Within PBEsol, cubic TiV4W (F-43m) ((001) in-plane biaxial strain of -1%) is found to have a DOS near EF (about ±0.2 eV) of 1.465 states/eV per atom, a strain energy of 2.117 meV atom⁻¹ and an average in-plane stress (tensile positive) of -2.616 GPa.

Within PBEsol, monoclinic SrGdO4 (Cm) (keeping the SrLaO4 lattice) (remark: doubtful: the cells may be in different spin or electronic states, so their differences needn't come from the stated change; without LO-TO splitting) is found to have a highest-frequency Γ mode without LO–TO splitting of 1064 cm⁻¹.

Within HSE06, cubic TiCu2Al (Fm-3m) ((110) plane strained biaxially by +2%, remaining dimensions unchanged) (remark: without LO-TO splitting) is found to have a highest-frequency Γ mode without LO–TO splitting of 281 cm⁻¹.

monoclinic PbCd2ZnSe4 (Pm) ((001) in-plane biaxial strain of +2.4%) was studied in HSE06, where its unit-cell edge length a equals 7.627 Å, its cell length b equals 4.366 Å, its cell parameter along the c axis equals 7.205 Å, its ρ equals 5.646 g cm⁻³, its average nearest-neighbor distance equals 2.609 Å and its shortest Zn–neighbor distance in the first coordination shell equals 2.447 Å.